Crystal  Symmetry  System  Theory  Remark  Result
Fm-3m Co(100) on P63mc AlN(10-10)  -  -  r²SCAN+rVV10  -  closest atomic contact across the interface 2.05 angstrom; interface dipole barrier 0.330 eV
rhombohedral indium fluoride (11-20)/chalcopyrite silver aluminum telluride (101), fit 2  -  -  r²SCAN+rVV10  -  W_sep 1.27 J/m²; closest atomic contact across the interface 1.72 angstrom; interface dipole barrier 1.58 eV
P4/nmm ZrSiS(001) on Pmc21 AlGaN2(010) [wurtzite (10-10)]  -  -  r²SCAN+rVV10  this method failed a lab check: work of separation  W_sep 0.729 J/m²
AlMgNaS4Zn  I-4, tetragonal  start: r²SCAN  GW (G0W0@r²SCAN)  -  computed bandgap 4.90 eV
hexagonal tantalum disulfide (0001)/β-W(110), fit 2  -  -  r²SCAN+rVV10  -  W_sep 2.48 J/m²; closest atomic contact across the interface 2.32 angstrom; ΔΦ (TaS2 relative to W) 1.33 eV
In0.5625Ga0.4375As/Al0.625Ga0.375As0.125Sb0.875 grown on InP(001)  -  -  HSE06+SOC  -  ΔE_c (Al0.625Ga0.375As0.125Sb0.875 relative to In0.5625Ga0.4375As) 0.936 eV; ΔE_v (In0.5625Ga0.4375As relative to Al0.625Ga0.375As0.125Sb0.875) -0.482 eV; computed band gap E_g of In0.5625Ga0.4375As 0.601 eV; computed band gap E_g of Al0.625Ga0.375As0.125Sb0.875 1.05 eV
zinc-blende zinc telluride (110)/rhombohedral germanium telluride (11-20)  -  -  r²SCAN+rVV10  -  W_sep 0.672 J/m²; closest atomic contact across the interface 2.68 angstrom; interface dipole barrier -0.0118 eV
Cmcm ScGe(111) on Cmcm ScSi(111)  -  -  r²SCAN+rVV10  -  W_sep 2.73 J/m²; closest atomic contact across the interface 2.50 angstrom; ΔΦ (ScGe relative to ScSi) 0.0499 eV